Computed values

1. NiAuBi2 (P-3m1), on the lattice of NiAuSn2: DFT-PBEsol calculated energy band gap 0.0 eV
2. Mg₂GaPN₄ (Pmn2₁), (001) biaxial strain, ε = -1.6%: DFT-PBEsol lowest optical phonon frequency at Γ (imaginary shown as negative) 148.5 cm^-1, mean electronic dielectric constant ε∞ 4.677, long-wavelength index of refraction (isotropic average) 2.163
3. Sr₂PtNi₃ intermetallic (R3̄m): DFT (r2SCAN) heat of formation -0.2 eV atom⁻¹
4. ordered ZrSe₁.₅Te₀.₅ (P3m1): rVV10 incompressibility 33 GPa
5. In₃AlSbAs₃ (Amm2): DFT-PBEsol GH 26.23 GPa, VRH-averaged elastic modulus E 67.88 GPa, Poisson's ratio (Voigt–Reuss–Hill average) 0.294, Vickers hardness HV from an empirical formula 3.961 GPa, longitudinal wave velocity of the polycrystalline aggregate 4.138 km s⁻¹, polycrystalline transverse sound velocity 2.236 km s⁻¹
6. Hf4PtCu (P4/mmm): DFT (r2SCAN) heat of formation -0.5 eV atom⁻¹
7. CaZnBr2 (R-3m): DFT (LDA) (remark: doubtful: it relaxed to a cell whose proportions differ from the given one's by over 8%) GH 6.86 GPa, VRH-averaged elastic modulus E 17.56 GPa, elastic stiffness c11 30.21 GPa, elastic stiffness c12 7.21 GPa, elastic stiffness c13 7.70 GPa, elastic stiffness c33 17.60 GPa
8. ZnMnF6 (R-3): DFT (r2SCAN) average volume per atom 12 Å^3/atom
9. Mn₃Co₄Pb intermetallic (I4/mmm): hybrid DFT (HSE06) (remark: doubtful) average volume per atom 15 Å^3/atom
10. ordered KBr₀.₇₅Cl₀.₂₅ (Imm2): hybrid DFT (HSE06) (remark: doubtful: it includes the strain energy of another functional's geometry) ΔH_mix relative to KCl (P63/mmc) and KBr (P63/mmc) 3.670 meV atom⁻¹
11. RuPtAl₂ intermetallic (P4/mmm): hybrid DFT (HSE06) Debye temperature ΘD from the average sound velocity 482.4 K
12. ScIn2Al (P4/mmm): optB88-vdW (remark: without LO-TO splitting) highest Γ-point phonon frequency 211 cm^-1
13. radium strontium selenide RaSr₂Se₃ (P3̄m1), (112̄0) biaxial strain, ε = -1%: hybrid DFT (HSE06) calculated minimum direct energy gap 3.356 eV
14. cobalt ruthenium fluoride CoRuF₆ (R3̄), at 3 gigapascals: DFT (r2SCAN) net spin moment 0.6 Bohr magnetons per atom
15. barium lanthanum fluoride BaLaF₅ (C2/c): GW (G0W0 from HSE06) calculated minimum direct energy gap 10.93 eV
16. Ta₄SiC₂As (P6̄m2): DFT-PBEsol incompressibility 239 GPa